* CHF3 adsorbed on bare Cu(111), coverage 1.14 per nm², intact: r²SCAN+rVV10 closest-contact distance between adsorbate F and surface Cu atoms not bonded to each other 3.03 Å, largest adsorption-induced change in C-F bond length -0.006 Å, largest adsorption-induced change in C-H bond length 0.003 Å